crystal	space group	system	theory	remark	Al's donor level below the conduction-band bottom, by HSE06 [eV]	defect's deepest level by HSE06, from the nearer band edge [eV]
Mg$_4$ZnO$_5$	C2/m, No. 12	substitutional aluminum impurity at the magnesium site (AlMg)	a hydrogen-like model (on r2SCAN's band mass)	a hydrogen-like estimate	0.04	0.04